Computed values

LAK on r2SCAN geometries run on a-In-Zn-O (cation ratio In:Zn = 1:5), Zn atom (neighbours O at 1.94, 1.96 and 1.97 Å; H at 1.63 Å; nearest metal Zn at 2.73 Å; 1.63 Å from the defect) at interstitial H (charge -1; as H on metal; nearest metals Zn at 1.6 Å, Zn at 1.6 Å, Zn at 2.6 Å, Zn at 2.7 Å and Zn at 2.9 Å) (remark: such values missed their lab check; a learned potential made the glass; the structure isn't a minimum in HSE06; usually not the lowest form at this charge; includes a lasting rearrangement of the glass) finished: C_Q (e²qQ/h) of ⁶⁷Zn = 20.5 MHz, η (EFG) = 0.70
r2SCAN run on amorphous indium gallium zinc oxide with an atomic ratio of In:Ga:Zn = 1:3:6, Zn atom (neighbours O at 1.84, 1.85 and 1.96 Å; nearest metal Zn at 2.96 Å; 2.01 Å from the defect) at an O vacancy (charge +2; the missing O was bonded to 1 Ga and 3 Zn; nearest metals Zn at 2.0 Å, Zn at 2.0 Å, Ga at 2.2 Å, Zn at 2.8 Å and Ga at 3.0 Å) (remark: such values missed their lab check; a learned potential made the glass; includes a lasting rearrangement of the glass) finished: C_Q (e²qQ/h) of ⁶⁷Zn = 54.4 MHz, η (EFG) = 0.52
LAK on r2SCAN geometries run on amorphous Ga-Zn oxide (Ga:Zn = 1:5), Zn atom (bonded to 4 O at 1.94 to 2.13 Å) (the lower in coupling of 2 such), defect-free, quenched sample 3 (remark: such values missed their lab check; a learned potential made the glass) finished: C_Q (e²qQ/h) of ⁶⁷Zn = 29.0 MHz
r2SCAN with semicore states run on a-Ga-Zn-O (cation ratio Ga:Zn = 2:1), Zn atom (bonded to 4 O at 1.94 to 2.05 Å), defect-free, quenched sample 5 (remark: such values missed their lab check; a learned potential made the glass) finished: C_Q (e²qQ/h) of ⁶⁷Zn = -22.1 MHz
r2SCAN run on a-Ga-Zn-O (cation ratio Ga:Zn = 5:1), Zn atom (bonded to 5 O; to 6 O without the defect; 3.84 Å from the defect) at interstitial H (charge +1; as a hydroxyl; nearest metals Ga at 2.3 Å, Ga at 2.8 Å, Ga at 2.9 Å, Zn at 2.9 Å and Ga at 3.1 Å) (remark: such values missed their lab check; a learned potential made the glass) finished: C_Q (e²qQ/h) of ⁶⁷Zn = 11.4 MHz, η (EFG) = 0.47
LAK on r2SCAN geometries run on amorphous indium gallium zinc oxide with an atomic ratio of In:Ga:Zn = 2:1:3, Zn atom (bonded to 4 O; 2.91 Å from the defect) at interstitial H (charge +1; as a hydroxyl; nearest metals In at 2.5 Å, In at 2.7 Å, In at 2.8 Å, Zn at 2.9 Å and Zn at 3.1 Å) (remark: such values missed their lab check; a learned potential made the glass) finished: C_Q (e²qQ/h) of ⁶⁷Zn = 32.6 MHz
LAK on r2SCAN geometries run on amorphous In-Zn oxide (In:Zn = 2:1), Zn atom (bonded to 4 O; 3.04 Å from the defect) at an O vacancy (charge +2; the missing O was bonded to 3 In; nearest metals In at 2.3 Å, In at 2.7 Å, In at 2.8 Å, Zn at 2.9 Å and Zn at 3.0 Å) (remark: such values missed their lab check; a learned potential made the glass; includes a lasting rearrangement of the glass) finished: C_Q (e²qQ/h) of ⁶⁷Zn = 24.2 MHz
HSE06 on r2SCAN geometries run on amorphous indium gallium zinc oxide with an atomic ratio of In:Ga:Zn = 1:1:2, Zn atom (bonded to 4 O; 3.87 Å from the defect) at interstitial H (charge +1; as a hydroxyl; nearest metals In at 2.7 Å, In at 2.8 Å, Zn at 2.9 Å, Zn at 2.9 Å and Ga at 3.1 Å) (remark: such values missed their lab check; a learned potential made the glass) finished: C_Q (e²qQ/h) of ⁶⁷Zn = 22.6 MHz
LAK on r2SCAN geometries run on a-Ga-Zn-O (cation ratio Ga:Zn = 1:2), Zn atom (neighbours O at 1.86, 1.99 and 2.07 Å; H at 1.67 Å; nearest metal Zn at 2.56 Å; 1.67 Å from the defect) at an O vacancy holding two H (charge 0; as two H on metals; the missing O was bonded to 1 Ga and 3 Zn; nearest metals Zn at 2.0 Å, Ga at 2.2 Å, Zn at 2.3 Å, Zn at 2.3 Å and Ga at 3.3 Å) (remark: such values missed their lab check; a learned potential made the glass) finished: C_Q (e²qQ/h) of ⁶⁷Zn = -26.8 MHz, η (EFG) = 0.66
LAK on r2SCAN geometries run on a-Ga-Zn-O (cation ratio Ga:Zn = 1:1), Zn atom (bonded to 4 O; 3.78 Å from the defect) at interstitial H (charge -1; as H on metal; nearest metals Zn at 1.7 Å, Zn at 1.8 Å, Ga at 3.0 Å, Ga at 3.1 Å and Ga at 3.1 Å) (remark: such values missed their lab check; a learned potential made the glass; usually not the lowest form at this charge) finished: C_Q (e²qQ/h) of ⁶⁷Zn = 34.2 MHz
HSE06 on r2SCAN geometries run on amorphous In-Ga-Zn oxide (In:Ga:Zn = 3:2:1), Zn atom (bonded to 3 O; to 4 O without the defect; 2.51 Å from the defect) at an O vacancy (charge 0; the missing O was bonded to 1 In, 1 Ga and 2 Zn; nearest metals Ga at 1.7 Å, Zn at 2.0 Å, In at 2.4 Å, Zn at 2.5 Å and Ga at 3.2 Å) (remark: such values missed their lab check; a learned potential made the glass) finished: C_Q (e²qQ/h) of ⁶⁷Zn = 52.9 MHz
LAK on r2SCAN geometries run on a-In-Zn-O (cation ratio In:Zn = 5:1), Zn atom (bonded to 4 O at 1.89 to 2.15 Å), defect-free, quenched sample 5 (remark: such values missed their lab check; a learned potential made the glass) finished: C_Q (e²qQ/h) of ⁶⁷Zn = 24.0 MHz